Formula & Case & Functional & Remark & Core-level C 1s binding-energy shift (relative to C bonded to H, 2 C and Hf in gaseous Hf(MeCp)2Me(OMe), a mean over 4 such atoms) [eV] \\
\hline
α-cristobalite SiO2(101) with 4.9 single silanols per nm² & C atom (in C12H14Hf; bonded to H, 2 C and Hf; one of 8 alike) of the adsorbed product of the step O-Hf(MeCp)2(OMe)* + H → O-Hf(MeCp)2* + MeOH (earlier: Hf(MeCp)2Me(OMe) binds at O-H and loses Me as CH4), coverage 0.61 per nm² & HSE06 ΔSCF on r2SCAN+rVV10 geometries & not checked against measurements; the product may have lower forms & -0.14 \\